1. the aqueous cleavage of the Zn-Te bond of Zn(OH)(H2O)2-TeH (a cluster model of ZnTe) by HBr, 3 further explicit waters, etchant at 1 mol/L, its parts already together, a path on which the metal first binds the new group: PBE0-D3(BJ)/SMD//B3LYP-D4 (remark: this method missed its lab check; the change with temperature is unreliable; the metal has fewer neighbors than in many solids, so may react far more easily than its film; the metal may hold too few waters; ωB97M-V's barriers on metals are below measured ones) log10 k (Eyring, per bond, k in s⁻¹, 80 °C, 1 M preassociated etchant) 4.8